Computed values

DFT-PBE gives $\mathrm{V_{Sn}}$ (q = 0) (site 1 of 3) in orthorhombic Sn$_3$GeO$_8$ (Pmmm) (24-atom cell) a total spin moment per cell of 3.965 μB and a largest single-site spin moment (m$_{max}$) of 0.484 μB.

DFT (LDA) gives Pb substituting for Al in GaAlO3 (R-3) (1 in 8) a total spin moment per cell of 0.926 μB and a largest single-site spin moment (m$_{max}$) of 0.230 μB.